DFT results

[DFT (r2SCAN)] Ag2SeO4 [Fddd], (001) slab, 9.4-Å-thick slab: surface energy = 0.38 J/m^2
[DFT (r2SCAN)] Ni2CuAl4 [R3m], (11-20) slab, 6.9-Å-thick slab: surface energy = 1.46 J/m^2
[DFT (r2SCAN)] Zr3Nb2N5 [C2/m], (100) slab, 13.8-Å-thick slab: surface energy = 2.55 J/m^2
[DFT (r2SCAN)] ScTeSe [Cmcm], (010) slab, 7.2-Å-thick slab: surface energy = 0.67 J/m^2
[r2SCAN+SOC] LaPd2Ga [R-3m], (11-20) surface, 6.6 Å film: surface energy = 1.17 J/m^2
[SevenNet-l3i5 (machine-learned potential)] Ni3Te2Se4 [C2/m], (010) slab, 5.5-Å-thick slab: surface energy = 0.49 J/m^2
[BEEF-vdW] Ti2ZnGe3 [Amm2], (010) slab, 9.1-Å-thick slab (remark: doubtful: it includes the strain energy of another functional's geometry): surface energy = 1.74 J/m^2
[DFT (PBEsol)] TiCo6Sn6 [P6/mmm], (10-11) slab, 12.0-Å-thick slab: surface energy = 1.40 J/m^2
[r2SCAN+D3(BJ)] Sc3As2S [P-3m1], (10-10) slab, 9.8-Å-thick slab: surface energy = 2.22 J/m^2
[WC] TaCu [P4/nmm], (101) slab, 10.4-Å-thick slab (remark: doubtful: it includes the strain energy of another functional's geometry): surface energy = 2.50 J/m^2
[BEEF-vdW] Hf4CN [I41md], (100) slab, 11.3-Å-thick slab (remark: doubtful: it includes the strain energy of another functional's geometry): surface energy = 2.37 J/m^2
[DFT (r2SCAN)] TiRuO3 [P21/m], (100) slab, 10.4-Å-thick slab: surface energy = 1.49 J/m^2
[DFT (PBEsol)] SrCaTe4 [P4/nbm], (100) slab, 6.8-Å-thick slab: surface energy = 0.44 J/m^2
[MACE-MPA-0 (machine-learned potential)] RhCo [I41/amd], (110) slab, 5.1-Å-thick slab: surface energy = 2.30 J/m^2
[DFT-LDA] Y4Ag2InGa [R-3m], (11-20) slab, 7.7-Å-thick slab (remark: doubtful: it includes the strain energy of another functional's geometry): surface energy = 1.21 J/m^2
[SevenNet-0 (machine-learned potential)] NiPbF6 [R-3], (10-10) slab, 6.0-Å-thick slab: surface energy = 0.38 J/m^2
[WC] CdZn2O3 [I-4m2], (100) slab, 9.9-Å-thick slab (remark: doubtful: it includes the strain energy of another functional's geometry): surface energy = 1.14 J/m^2
[DFT (PBEsol)] Nb2S [P4/nmm], (100) surface, 5.0 Å film: surface energy = 2.06 J/m^2
[SevenNet-0 (machine-learned potential)] V4NiGa [Cmmm], (100) surface, 7.8 Å film: surface energy = 2.24 J/m^2
[hybrid DFT (HSE06)] CdSbO2Cl [P21/m], (110) surface, 6.6 Å film: surface energy = 0.32 J/m^2
[WC] FeRh2Al3 [P4/mmm], (101) slab, 8.3-Å-thick slab (remark: doubtful: it includes the strain energy of another functional's geometry): surface energy = 2.84 J/m^2
[MACE-MPA-0 (machine-learned potential)] Y8FeGa2 [C2/m], (110) slab, 14.3-Å-thick slab: surface energy = 0.93 J/m^2
[hybrid DFT (HSE06)] NaO [Cmce], (110) slab, 8.6-Å-thick slab: surface energy = 0.56 J/m^2
[DFT (r2SCAN)] Bi5Sb7 [Cm], (010) slab, 13.2-Å-thick slab (remark: doubtful: the cells may differ in a second way, such as a distortion that only some of them made, so their differences needn't come from the stated change): surface energy = 0.45 J/m^2
[BEEF-vdW] Cd3Zn2Te5 [Cm], (010) slab, 6.7-Å-thick slab (remark: doubtful: it includes the strain energy of another functional's geometry): surface energy = 0.27 J/m^2
[SevenNet-0+D3(BJ) (machine-learned potential)] CaF2 [Fm-3m], (311) surface, 21.2 Å film: surface energy = 1.15 J/m^2 [experiment: CaF2 (Fm-3m): surface energy 0.45 J/m² (experimental)]
[DFT (PBEsol)] Mg2Au3Bi [P4/mmm], (110) slab, 7.1-Å-thick slab: surface energy = 0.75 J/m^2
[SevenNet-l3i5 (machine-learned potential)] NaAlSe2 [I4/mcm], (100) slab, 15.1-Å-thick slab: surface energy = 0.11 J/m^2
[PET-OMat-S (machine-learned potential)] UMoC2 [Pnma], (001) surface, 16.5 Å film: surface energy = 2.70 J/m^2
[DFT (r2SCAN)] WCo3 [I4/mmm], (100) surface, 5.3 Å film (remark: doubtful): surface energy = 3.04 J/m^2
[DFT-LDA] Ba2Bi2S5 [C2/m], (110) surface, 9.7 Å film (remark: doubtful: it includes the strain energy of another functional's geometry): surface energy = 0.53 J/m^2
[r2SCAN+SOC] CaPtSiGe2 [I4mm], (100) surface, 13.1 Å film (remark: doubtful: it includes the strain energy of another functional's geometry): surface energy = 0.83 J/m^2